According to ωB97X-D3(BJ), gaseous PdCl2(tmeda) (name: dichloro(tetramethylethylenediamine)palladium) has a Hirshfeld charge on the Pd atom of 0.58 e, a Hirshfeld charge on each Cl atom of -0.43 e and a Hirshfeld charge on the tetramethylethylenediamine ligand of 0.27 e.